{"compound": "Sc₈Ni₂Ag", "space_group": "C2/m", "method": "r²SCAN", "elastic shear modulus [GPa]": 24.0, "E [GPa]": 64.5, "Poisson's ratio": 0.34, "volumetric mass density [g/cm3]": 4.20, "B [GPa]": 68.0, "universal elastic anisotropy index": 0.56}
{"compound": "ScZr₄Rh", "space_group": "C2/m", "method": "r²SCAN", "volume-specific absorption cross-section σ_abs/V of a small sphere in H₂O (400–700 nm) [μm²/μm³]": 14, "volume-specific absorption cross-section σ_abs/V of a small sphere in H₂O (700–1350 nm) [μm²/μm³]": 4.1}
{"compound": "Ra2SeS", "space_group": "R-3m", "method": "r2SCAN+rVV10", "me* [m_0]": 0.45}
{"compound": "Ti4Nb3Al", "space_group": "P4/mmm", "method": "r²SCAN", "elastic stiffness constant C11 [GPa]": 170, "elastic stiffness constant C12 [GPa]": 85.3, "elastic stiffness constant C13 [GPa]": 107, "elastic stiffness constant C33 [GPa]": 144, "elastic stiffness constant C44 [GPa]": 57.9, "elastic stiffness constant C66 [GPa]": 29.7}
{"compound": "TaRh6Ga5", "space_group": "Cmmm", "method": "r²SCAN", "E_f [eV per atom]": -0.70}
{"compound": "C9H12N2O2S", "space_group": "P21", "method": "r2SCAN+rVV10", "dE_g/dP [meV/GPa]": -111, "calculated band gap volume deformation potential [eV]": 1.38, "calculated direct band gap deformation potential ∂Eg,dir/∂ln V [eV]": 0.98, "B [GPa]": 12.4}
{"compound": "ScW₂", "space_group": "Fd-3m", "method": "r²SCAN", "ε2 at 3 eV excluding the intraband (Drude) term": 14, "ε2 at 5 eV excluding the intraband (Drude) term": 12}
{"compound": "KGe₂Cl₆", "space_group": "C2/m", "method": "r2SCAN+rVV10", "Ge NQCC (absolute value) [MHz]": 28.9, "highest ν_NQR(Ge) [MHz]": 4.74}
{"compound": "C₁₈H₁₅Cl₆NO₅", "space_group": "P1", "method": "r2SCAN+rVV10", "per-atom electron population of the occupied C(2p) states": 2.5, "occupied C 2p band centre relative to the VBM [eV]": -5.74, "per-atom electron population of the occupied H(1s) states": 0.6, "occupied H 1s band centre relative to the VBM [eV]": -6.09, "per-atom electron population of the occupied O(2p) states": 4.5, "occupied O 2p band centre relative to the VBM [eV]": -5.29}
{"compound": "LaPt₃Ge₂", "space_group": "C2/m", "method": "r²SCAN", "average atomic basin volume of lanthanum from Bader analysis [Å3]": 20.2, "average atomic basin volume of platinum from Bader analysis [Å3]": 20.8, "average atomic basin volume of germanium from Bader analysis [Å3]": 14.5}
{"compound": "Y₆BiSb₅", "space_group": "C2/m", "method": "r2SCAN+rVV10", "Y 4d contribution to N(EF) in states per eV per Y atom": 0.14, "Bi 6s contribution to N(EF) in states per eV per Bi atom": 0.00, "Bi 6p contribution to N(EF) in states per eV per Bi atom": 0.10, "Sb 5s contribution to N(EF) in states per eV per Sb atom": 0.00, "Sb 5p contribution to N(EF) in states per eV per Sb atom": 0.084}
{"compound": "LaMgAu₄Ga₂", "space_group": "R-3m", "method": "r²SCAN", "calculated band-gap energy [eV]": 0.00}
{"compound": "Sr₂Ir₂Al", "space_group": "C2/c", "method": "r²SCAN", "principal EFG component Vzz at the Sr site [×10²¹ V/m²]": 9.58, "strontium electric field gradient (EFG) asymmetry parameter": 0.86, "Sr NQCC (absolute value) [MHz]": 70.7, "highest ν_NQR(Sr) [MHz]": 11.0, "principal EFG component Vzz at the Al site [×10²¹ V/m²]": -3.07, "aluminum electric field gradient (EFG) asymmetry parameter": 0.72}
{"compound": "NiH₂I₂", "space_group": "C2/m", "method": "r2SCAN+U+rVV10", "volume per atom [A^3/atom]": 24.1}
{"compound": "Pd₂RhTe₆", "space_group": "P-31m", "method": "r2SCAN+rVV10", "principal EFG component Vzz at the Pd site [×10²¹ V/m²]": 2.08, "palladium electric field gradient (EFG) asymmetry parameter": 0.00, "Pd NQCC (absolute value) [MHz]": 33.2, "highest ν_NQR(Pd) [MHz]": 9.97, "principal EFG component Vzz at the Rh site [×10²¹ V/m²]": 2.32, "rhodium electric field gradient (EFG) asymmetry parameter": 0.00}
{"compound": "C₈H₂₄FeN₂Se₁₀Sn₄", "space_group": "I-4", "method": "HSE06", "calculated band-gap energy [eV]": 2.03}